Calculated properties

monoclinic PtGaS(100) slab (P2$_{1}$), 11.0 Å thick film by DFT-LDA → electron affinity 5.3 eV
orthorhombic InAl$_{2}$As$_{3}$(010) slab (Pmn2$_{1}$), 12.4 Å thick film by HSE → electron affinity 3.8 eV
Tl4InBr5 (I4/m), (100) surface, 10.3 Å film by GGA-PBEsol → electron affinity 3.0 eV
defect wurtzite HC$_{2}$N$_{3}$(110) slab, 11.6 Å thick film by HSE12s → electron affinity 3.0 eV
alpha-cristobalite SiO$_{2}$(101) slab, 12.3 Å thick film by r²SCAN+D4 → electron affinity 2.2 eV; vs experimental value: SiO2 (amorphous): electron affinity 0.9 eV (298 K)
tetragonal MgC$_{2}$(100) slab (P4$_{2}$/mnm), 11.8 Å thick film by HSE → electron affinity 3.8 eV
tetragonal Mg$_{3}$BN$_{3}$(110) slab (P4/mmm), 4.4 Å thick film by TPSS → electron affinity 3.0 eV
Cs3IrH6 (Fm-3m), (110) surface, 12.7 Å film by r²SCAN → electron affinity 1.0 eV
rhombohedral CsBr$_{3}$(11$\bar{2}$0) slab (R$\bar{3}$m), 6.4 Å thick film by r²SCAN+D3(BJ)-ATM+SOC → electron affinity 4.4 eV
GaO (Immm), (010) surface, 6.0 Å film by PBEsol+D3 → electron affinity 3.4 eV
monoclinic ordered ZnS$_{0.2}$Se$_{0.4}$Te$_{0.4}$(010) slab (Cm), 8.2 Å thick film by GGA-PBEsol → electron affinity 3.6 eV
monoclinic BiSbS$_{3}$ (C2/m), nanosheet, 2-layer stack by r²SCAN+D3(BJ) → electron affinity 4.8 eV
monoclinic CuCdAlTe$_{3}$(010) slab (Cm), 6.5 Å thick film by HSE → electron affinity 3.9 eV
tetragonal MgAg$_{2}$GeO$_{4}$(100) slab (I$\bar{4}$), 7.5 Å thick film by r²SCAN → electron affinity 5.2 eV
CaZnSn (Pnma), (001) surface, 4.0 Å film by HSE → electron affinity 2.2 eV
monoclinic KHgS(001) slab (C2/m), 21.3 Å thick film by r²SCAN+rVV10 → electron affinity 1.9 eV